diamond-cubic Ge (Fd-3m), N on Ge's site, charge -1
functional: r2SCAN
N–Ge distance to the 4 nearest Ge neighbors: 2.14 Å